DFT results

Within HISS + transition-state theory with a kT/h prefactor, a Si dangling bond (backed by two Si and one Ge, a model of the Pb1 centre) near the interface of SiO2 on fully strained Si0.5Ge0.5(001) (a∥ = a_Si) (1.0 Å into the Si0.5Ge0.5 from interface 1, total charge 0, reaction: Si-H → H in one of that atom's back bonds) (remark: one path at one site in one model; the same calculation in HSE06 missed its lab check) is found to have a log10 of the zero-point-corrected forward rate per second (at 125 °C) of -13.4 and a log10 of the zero-point-corrected forward rate per second (at 400 °C) of -2.4.